| Compound | Symmetry | System | Functional | Remark | Result | experiment |
|---|---|---|---|---|---|---|
| orthorhombic Ta4Au | Fmmm, no. 69 | -2% biaxial strain in the (010) plane | DFT-HSE06 | - | DOS within ~0.2 eV of E_F 0.699 states/eV per atom; total energy per atom referenced to zero strain 14.99 meV per atom; avg. in-plane stress (+ = tension) -6.943 GPa | - |
| tetragonal KLiHgS2 | I-4m2, no. 119 | - | DFT-PBEsol | - | frequency of the lowest Γ-point optical mode (negative values denote imaginary frequencies) 57.73 cm⁻¹ | - |
| rhombohedral Rb4CsH5 | R-3m, no. 166 | - | optB88-vdW | without LO-TO splitting | top zone-centre optical mode 737 cm⁻¹ | - |
| hexagonal LaIrP | P63/mmc, no. 194 | - | SevenNet-0 (machine-learned potential) | - | ΔE_f -1.2 eV atom⁻¹ | - |
| hexagonal La3CuAl3Si2 | P-62m, no. 189 | - | DFT-r2SCAN | - | ΔE_f -0.6 eV atom⁻¹ | - |
| rutile GeO2 | P42/mnm, no. 136 | +4.5% shear strain between [001] and [100] | DFT-HSE06 | - | computed bandgap energy 3.8 eV | unstrained GeO2 (rutile, P42/mnm): band gap 4.68 eV |
| Ca3Ag | Pm-3m | - | DFT-PBEsol | - | density 3.098 g cm⁻³; mean NN distance 3.509 Å; lattice parameter a 4.963 Å; mean bond length between the Ag site and its 12 nearest neighbours 3.509 Å | - |
| T′-La2CuO4 | I4/mmm, no. 139 | -0.75% biaxial strain in the (100) plane | r2SCAN+SOC | - | DOS within ~0.2 eV of E_F 0.110 states/eV per atom; total energy per atom referenced to zero strain 0.953 meV per atom; avg. in-plane stress (+ = tension) -1.599 GPa | - |
| monoclinic Cd5ZnS4Se2 | Cm, no. 8 | - | DFT-r2SCAN | - | m_e* 0.14 m0 | - |
| tetragonal Zr4PdZn | P4/mmm, no. 123 | - | DFT-r2SCAN | - | volume per atom 20 Å³/atom | - |
| tetragonal BaZnGaSn2 | I-4m2, no. 119 | - | PET-MAD-S 1.6 (machine-learned potential) | - | G_H 10.79 GPa; VRH Young's modulus 29.81 GPa; C11 49.15 GPa; C12 46.15 GPa; C13 31.94 GPa; C33 59.90 GPa | - |
| Ru3Ir2Ag | P3m1 | - | DFT-r2SCAN | - | bulk resistivity × MFP, c direction 13.45 10⁻¹⁶ Ω m² | - |
| TeS2 | P-3m1 | -1.5% biaxial strain in the (0001) plane | SCAN | - | computed bandgap energy 0.5 eV | - |
| orthorhombic BaSr2O3 | Immm, no. 71 | - | DFT-PBEsol | doubtful | directionally averaged hole effective mass (harmonic mean) 2.155 m0 | - |
| orthorhombic Ba4SeTe3 | Cmmm, no. 65 | -0.8% biaxial strain in the (001) plane | revM11 | - | computed bandgap energy 6.7 eV | - |
| orthorhombic Cs2Li4AsSb | Pmm2, no. 25 | - | r2SCAN+D4 | doubtful | low-frequency dielectric constant 11 | - |
| trigonal LiZrSe2 | P-3m1, no. 164 | - | DFT-HSE06 | - | volume per atom 20 Å³/atom | - |
| monoclinic Ag2InGaSe2Te2 | C2, no. 5 | - | r2SCAN+rVV10 | - | volume per atom 29 Å³/atom | - |
| orthorhombic Au2GeSSe2 | Imm2, no. 44 | - | DFT-PBEsol | without LO-TO splitting | top zone-centre optical mode 275 cm⁻¹ | - |
| orthorhombic SnCdSe2 | Pmmn, no. 59 | on the lattice of SnZnSe2 | optPBE-vdW | doubtful | 589 nm extinction coefficient 2.505 | - |
| tetragonal MnGaGe | P4/nmm, no. 129 | +1.5% shear strain between [110] and [001] | DFT-PBEsol | - | computed bandgap energy 0.0 eV | - |
| tetragonal LiCuInAlTe4 | I-4, no. 82 | +1% uniaxial strain along [110] | DFT-PBEsol | doubtful | average high-frequency dielectric constant 9.127; polarization-averaged long-wavelength refractive index 3.021 | - |
| monoclinic Sc4Te5Se | C2, no. 5 | - | GW (G₀W₀@r2SCAN) | - | computed bandgap energy 1.5 eV | - |
| Y3RuZn2 | P4/mmm | - | vdW-DF-cx | - | computed bandgap energy 0.0 eV | - |